Computed values

- the reaction Ru(C2H5)Cl3* → RuCl3* + C2H5* on Ru(0001): optB88-vdW//rev-vdW-DF2 (remark: this method puts whole depositions too far uphill) reaction energy with each species adsorbed separately 0.29 eV
- the reaction SiH3F* → SiH2F* + H* on Si-terminated CoSi2(111): r²SCAN+rVV10//rev-vdW-DF2 (remark: not checked against measurements) reaction energy with each species adsorbed separately -1.28 eV